{"formula": "Ca2BrF2", "sg": "P4mm, tetragonal", "xc": "DFT (r2SCAN)", "plasma energy (minimum over polarisation directions) [eV]": 0.01, "solar absorptivity of a planar surface [%]": 76, "−Re(ε)/Im(ε) at a wavelength of 1550 nm": 1.98, "reflectance R at λ = 1550 nm [%]": 57, "reflectance difference between polarizations at 1550 nm [points]": 70}
{"formula": "Sm4O4Se3", "sg": "Amm2", "xc": "DFT (r2SCAN)", "static dielectric constant ε_0": 21.7}
{"formula": "HfZrO4", "sg": "Pc", "xc": "DFT (r2SCAN)", "density [g cm⁻³]": 8.20, "formation energy with respect to competing phases [meV atom⁻¹]": 19, "cohesive energy [eV per atom]": 7.66}
{"formula": "CaIrB", "sg": "Cmce", "xc": "DFT (r2SCAN)", "width of the spectral range with hyperbolic behavior [eV]": 0.00, "CIELAB chroma": 1, "L* value": 74, "colour coordinate a*": -1, "b* component in CIE L*a*b* color space": -1, "plasma energy (minimum over polarisation directions) [eV]": 1.42}